Simulation summary

DFT-PBE gives cubic GaMo₆P (Pm3̄, No. 200) a formation energy from the elements of -0.19 eV/atom. DFT-PBEsol gives tetragonal LaNbO₄ (lanthanum orthoniobate) (P4̄m2, No. 115) a formation energy from the elements of -2.94 eV/atom. DFT-PBEsol gives orthorhombic Hf₇ZrSi₈ (Cmmm, No. 65) a formation energy from the elements of -0.55 eV/atom. DFT-PBE predicts that orthorhombic SnSiO₄ (Cmmm, No. 65) has a formation energy from the elements of -1.85 eV/atom.